First-principles data

Within rev-vdW-DF2, the reaction Hhfac* → hfac* + H* on Cu(111) (Hhfac: hexafluoroacetylacetone (enol), hfac: hexafluoroacetylacetonate) is found to have an O-H bond length in the transition state (breaking bond) of 1.37 Å, a modulus of the imaginary harmonic frequency of the transition structure on a rigid slab of 1124 cm-1, a net QTAIM charge on the adsorbate in the transition state of -0.65 e and a ZPE(TS) − ZPE(reactant state) of -0.23 eV.
the reaction acac* + HCOOH* → Hacac* + HCOO* on Ru(10-15) (Hacac: acetylacetone (enol), acac: acetylacetonate) was studied in rev-vdW-DF2 (remark: the barrier may be too low, as DFT didn't follow the whole path), where its O-H bond length in the transition state (breaking bond) equals 1.27 Å, its oxygen-hydrogen distance in the activated complex (bond being formed) equals 1.18 Å, its modulus of the imaginary harmonic frequency of the transition structure on a rigid slab equals 700 cm-1, its net QTAIM charge on the adsorbate in the transition state equals -1.22 e and its ZPE(TS) − ZPE(reactant state) equals -0.11 eV.
the reaction Hacac* → acac* + H* on Al/Sc-terminated Al3Sc(111) (Hacac: acetylacetone (enol), acac: acetylacetonate) was studied in rev-vdW-DF2, where its O-H bond length in the transition state (breaking bond) equals 1.30 Å, its modulus of the imaginary harmonic frequency of the transition structure on a rigid slab equals 1363 cm-1, its net QTAIM charge on the adsorbate in the transition state equals -2.28 e and its ZPE(TS) − ZPE(reactant state) equals -0.18 eV.
Within rev-vdW-DF2, H2O* + I* → HI* + OH* on NiSi(111) (Ni/Si termination) is found to have an O-H bond length in the transition state (breaking bond) of 1.38 Å, a hydrogen-iodine distance in the activated complex (bond being formed) of 1.81 Å, a modulus of the imaginary harmonic frequency of the transition structure on a rigid slab of 409 cm-1, a net QTAIM charge on the adsorbate in the transition state of -0.71 e and a ZPE(TS) − ZPE(reactant state) of -0.16 eV.
H transfer from CH3CH2OH* to Me-amd* to form HMe-amd* and CH3CH2O* on Ir(111) (HMe-amd: N,N'-dimethylacetamidine, Me-amd: N,N'-dimethylacetamidinate) was studied in rev-vdW-DF2, where its O-H bond length in the transition state (breaking bond) equals 1.29 Å, its nitrogen-hydrogen distance in the activated complex (bond being formed) equals 1.21 Å, its modulus of the imaginary harmonic frequency of the transition structure on a rigid slab equals 486 cm-1, its net QTAIM charge on the adsorbate in the transition state equals -0.23 e and its ZPE(TS) − ZPE(reactant state) equals -0.09 eV.
the dissociation of adsorbed CHCOH into adsorbed CHCO and H on Co(0001) was studied in rev-vdW-DF2, where its O-H bond length in the transition state (breaking bond) equals 1.37 Å, its modulus of the imaginary harmonic frequency of the transition structure on a rigid slab equals 1448 cm-1, its net QTAIM charge on the adsorbate in the transition state equals -0.83 e and its ZPE(TS) − ZPE(reactant state) equals -0.21 eV.
Within rev-vdW-DF2, the reaction acac* + HCOOH* → Hacac* + HCOO* on Mo(110) (Hacac: acetylacetone (enol), acac: acetylacetonate) is found to have an O-H bond length in the transition state (breaking bond) of 1.44 Å, an oxygen-hydrogen distance in the activated complex (bond being formed) of 1.11 Å, a modulus of the imaginary harmonic frequency of the transition structure on a rigid slab of 669 cm-1, a net QTAIM charge on the adsorbate in the transition state of -2.65 e and a ZPE(TS) − ZPE(reactant state) of -0.12 eV.
the surface reaction OH_ads → H_ads + O_ads on the Si termination of IrSi(011) (cell parameters b < a < c) was studied in rev-vdW-DF2, where its O-H bond length in the transition state (breaking bond) equals 1.57 Å, its modulus of the imaginary harmonic frequency of the transition structure on a rigid slab equals 807 cm-1, its net QTAIM charge on the adsorbate in the transition state equals -1.14 e and its ZPE(TS) − ZPE(reactant state) equals -0.16 eV.
Within rev-vdW-DF2, the elementary step H2O(ads) + I(ads) → HI(ads) + OH(ads) on CsCl-type RuSi(110) with Ru/Si termination is found to have an O-H bond length in the transition state (breaking bond) of 1.74 Å, a hydrogen-iodine distance in the activated complex (bond being formed) of 1.73 Å, a modulus of the imaginary harmonic frequency of the transition structure on a rigid slab of 82 cm-1, a net QTAIM charge on the adsorbate in the transition state of -0.63 e and a ZPE(TS) − ZPE(reactant state) of -0.14 eV.
Mo(NH)(OH)* → MoO(NH)* + H* on the Mo/N-terminated β-Mo2N(001) surface was studied in rev-vdW-DF2, where its O-H bond length in the transition state (breaking bond) equals 1.34 Å, its modulus of the imaginary harmonic frequency of the transition structure on a rigid slab equals 1329 cm-1, its net QTAIM charge on the adsorbate in the transition state equals -0.50 e and its ZPE(TS) − ZPE(reactant state) equals -0.13 eV.
Within rev-vdW-DF2, H2O* + I* → HI* + OH* on CoAl(110) (Al/Co termination) is found to have an O-H bond length in the transition state (breaking bond) of 1.69 Å, a hydrogen-iodine distance in the activated complex (bond being formed) of 1.73 Å, a modulus of the imaginary harmonic frequency of the transition structure on a rigid slab of 310 cm-1, a net QTAIM charge on the adsorbate in the transition state of -0.65 e and a ZPE(TS) − ZPE(reactant state) of -0.14 eV.
Within rev-vdW-DF2, CH3OH(a) → CH3O(a) + H(a) on CoSi2(110)-Co/Si is found to have an O-H bond length in the transition state (breaking bond) of 1.27 Å, a modulus of the imaginary harmonic frequency of the transition structure on a rigid slab of 1229 cm-1, a net QTAIM charge on the adsorbate in the transition state of -0.42 e and a ZPE(TS) − ZPE(reactant state) of -0.20 eV.